{"compound": "TaNbCrFe", "space_group": "P4mm", "method": "HISS", "density of states N(E) averaged over approximately E_F ± 0.2 eV [states/eV per atom]": 0.452, "spin polarization near the Fermi level [%]": -6.54, "largest atomic spin magnetic moment [μ_B]": 2.474}
{"compound": "Au2In6Sn", "space_group": "P-3m1", "system": "neutral vacancy on the Au sublattice, 36-atom supercell", "method": "DFT-r2SCAN", "density of states N(E) averaged over approximately E_F ± 0.4 eV [states/eV per atom]": 0.348}
{"compound": "MgRuAs", "space_group": "P-62m", "method": "DFT (LDA)", "remark": "doubtful: it includes the strain energy of another functional's geometry", "E_form [eV per atom]": -0.4}
{"compound": "Ta3V3CrGa", "space_group": "R3", "method": "DFT-r2SCAN", "aggregate shear-wave velocity V_S [km s⁻¹]": 2.650, "Debye temperature from elastic wave velocities [K]": 358.3}
{"compound": "Hf2AlC MAX phase", "space_group": "P63/mmc", "system": "(11-20) facet, d_slab = 4.9 Å", "method": "DFT-HSE06", "density of states N(E) averaged over approximately E_F ± 0.2 eV [states/eV per atom]": 0.499}
{"compound": "MgLaAg", "space_group": "P31m", "system": "Pt substitutional on Ag (next to 3 La and 6 Mg), sublattice concentration 1/9", "method": "DFT-r2SCAN", "energy of substitution [eV]": -1.8}
{"compound": "SrHOI", "space_group": "P63mc", "method": "DFT-HSE06", "length of lattice vector a [Å]": 4.275, "lattice constant c [Å]": 11.58, "density [g cm⁻³]": 4.195, "mean NN distance [Å]": 1.899, "separation of the closest pair of atoms [Å]": 0.966}
{"compound": "epsilon-indium(II) selenide", "system": "Ni substitutional on In (site 2 of 2), sublattice concentration 1/16", "method": "r2SCAN+D3(BJ)", "net spin magnetisation per cell [μ_B]": 1, "largest atomic spin magnetic moment [μ_B]": 0.887}
{"compound": "YSc2In2N5", "space_group": "I4/mmm", "method": "DFT-HSE06", "calculated VBM–CBM gap [eV]": 1.7}
{"compound": "Ca3Ag3AsSb2", "space_group": "P-62m", "method": "PET-OMat-S (machine-learned potential)", "remark": "without LO-TO splitting", "highest Γ-point phonon frequency [1/cm]": 205}
{"compound": "SnGe3S2TeSe", "space_group": "Cm", "method": "PET-OMat-S (machine-learned potential)", "compression modulus [GPa]": 32}
{"compound": "BaCd2", "space_group": "Imma", "method": "HSE12", "calculated VBM–CBM gap [eV]": 0.0}